Computed values

crystal & case & functional & remark & result \\
\hline
bare W(110) & reaction HfCp2Me2 → Hf(C5H5)2Me* + Me* (HfCp2Me2 = bis(cyclopentadienyl)dimethylhafnium) at a full inhibitor layer of pyridine (bound by pyridine → C5H4N* + ½ H2; 4.7 per nm²), 1.48 nm² cell, gas at 10 Pa & transition-state theory on rev-vdW-DF2//r2SCAN+rVV10 & not checked against measurements; a higher saddle may lie on the way; the reference layer relaxed to a lower form; with estimated vibrations & lg(r_net / s⁻¹) per site, competing pathways excluded, T = 150 °C -35.2; lg(r_net / s⁻¹) per site, competing pathways excluded, T = 250 °C -29.2; lg(r_net / s⁻¹) per site, competing pathways excluded, T = 350 °C -25.1 \\
amorphous HfO2 with 6.7 OH per nm² & reaction O-H* + MoO2Cl2 → O-MoO2Cl* + HCl at a full inhibitor layer of trimethoxy(propyl)silane (bound by Si(nPr)(OMe)3 + H* → SiC5H13O2* + CH4O; 2.5 per nm²), 1.19 nm² cell, gas at 10 Pa & transition-state theory on rev-vdW-DF2//r2SCAN+rVV10 & not checked against measurements; from a constrained structure, not a true saddle; one patch of a glass that a learned potential made; other bonds change too; with estimated vibrations & lg(r_net / s⁻¹) per site, competing pathways excluded, T = 250 °C -11.4; lg(r_net / s⁻¹) per site, competing pathways excluded, T = 400 °C -9.0; lg(r_net / s⁻¹) per site, competing pathways excluded, T = 550 °C -7.5 \\
methylated amorphous SiO2 (a model of SiOCH), with 2.8 Si-CH3 and 1.4 OH per nm² & reaction O-H* + Ru(EtCp)(dmpd) → O-Ru(EtCp)* + Hdmpd (Ru(EtCp)(dmpd) = (2,4-dimethylpentadienyl)(ethylcyclopentadienyl)ruthenium) at a full inhibitor layer of acetic acid (bound by AcOH + OH* → C2H3O2* + H2O; 0.7 per nm²), 1.45 nm² cell, gas at 10 Pa & transition-state theory on ωB97M-V//r2SCAN+rVV10 & not checked against measurements; one patch of a glass that a learned potential made; the slab may have a lower form; the top may be a constrained point on the way into the layer; with estimated vibrations & lg(r_net / s⁻¹) per site, competing pathways excluded, T = 150 °C -14.0; lg(r_net / s⁻¹) per site, competing pathways excluded, T = 250 °C -11.4; lg(r_net / s⁻¹) per site, competing pathways excluded, T = 350 °C -9.8 \\
bare TiN(100) & reaction MoO2Br2 → MoO2Br* + Br* at a full inhibitor layer of acetylacetone (enol) (bound by Hacac → C5H7O2* + ½ H2; 3.4 per nm²), less one molecule per cell,, 1.78 nm² cell, gas at 10 Pa & transition-state theory on rev-vdW-DF2//r2SCAN+rVV10 & not checked against measurements; from a constrained structure, not a true saddle; the adsorbed precursor is ionized, so this holds only at about one per cell; the top may be a constrained point on the way into the layer; with estimated vibrations & lg(r_net / s⁻¹) per site, competing pathways excluded, T = 250 °C 3.8; lg(r_net / s⁻¹) per site, competing pathways excluded, T = 400 °C 3.0; lg(r_net / s⁻¹) per site, competing pathways excluded, T = 550 °C 2.5 \\
OH-terminated disordered RuO2 layer on Ru(0001) at 3.8 OH/nm², modelling native ruthenium oxide & reaction MoCl5 → MoCl4* + Cl* at a full inhibitor layer of (dimethylamino)trimethylsilane (bound by SiMe3(NMe2) + H* → SiC3H9* + C2H7N; 2.5 per nm²), 1.57 nm² slab cell, gas phase at 10 Pa & transition-state theory on optB88-vdW//r2SCAN+rVV10 & not checked against measurements; its electronic state is in doubt; one patch of a glass that a learned potential made; the product can fall back, so it assumes a further step that takes 1 s; the top may be a constrained point on the way into the layer; with estimated vibrations & lg(r_net / s⁻¹) per site, competing pathways excluded, T = 250 °C -11.6; lg(r_net / s⁻¹) per site, competing pathways excluded, T = 400 °C -12.3; lg(r_net / s⁻¹) per site, competing pathways excluded, T = 550 °C -12.7 \\
w-CoO(0001) with a bridging OH density of 5.7 × 10¹⁴ cm⁻² (Co native oxide model) & reaction HfCl4 → HfCl3* + Cl* at a full inhibitor layer of acetylacetone (enol) (bound by Hacac + OH* → C5H7O2* + H2O; 2.8 per nm²), 1.40 nm² slab cell, gas phase at 10 Pa & transition-state theory on r2SCAN+rVV10 & not checked against measurements; an unconfirmed saddle; other bonds change too; the product can fall back, so it assumes a further step that takes 1 s; with estimated vibrations & lg(r_net / s⁻¹) per site, competing pathways excluded, T = 150 °C 3.9; lg(r_net / s⁻¹) per site, competing pathways excluded, T = 250 °C 3.5; lg(r_net / s⁻¹) per site, competing pathways excluded, T = 350 °C 3.2 \\
a-Si3N4 with 4.3 NH2/nm² and 4.3 NH/nm² & reaction N-H* + MoCl5 → N-MoCl4* + HCl at a full inhibitor layer of HCOOH (bound by HCOOH + NH2* → CHO2* + NH3; 4.3 per nm²), less one molecule per cell,, 1.16 nm² slab cell, gas phase at 10 Pa & transition-state theory on rev-vdW-DF2//r2SCAN+rVV10 & not checked against measurements; its edge-sharing tetrahedra may be unusually reactive; one patch of a glass that a learned potential made; the slab has a lower form; with estimated vibrations & lg(r_net / s⁻¹) per site, competing pathways excluded, T = 250 °C -1.9; lg(r_net / s⁻¹) per site, competing pathways excluded, T = 400 °C -1.6; lg(r_net / s⁻¹) per site, competing pathways excluded, T = 550 °C -1.4 \\
clean copper (111) surface & reaction HfCp(NMe2)3 → C11H22HfN3* + H* (by C-H scission; HfCp(NMe2)3 = (cyclopentadienyl)tris(dimethylamido)hafnium) at a full inhibitor layer of trichloro(propyl)silane (bound by Si(nPr)Cl3 → SiC3H7Cl2* + Cl*; 2.0 per nm²), less one molecule per cell,, 1.48 nm² slab cell, gas phase at 10 Pa & transition-state theory on r2SCAN+rVV10 & not checked against measurements; an unconfirmed saddle; assumes that the H is carried off; the inhibitors move aside, over an unknown barrier; with estimated vibrations & lg(r_net / s⁻¹) per site, competing pathways excluded, T = 150 °C 4.1; lg(r_net / s⁻¹) per site, competing pathways excluded, T = 250 °C 4.1; lg(r_net / s⁻¹) per site, competing pathways excluded, T = 350 °C 3.8 \\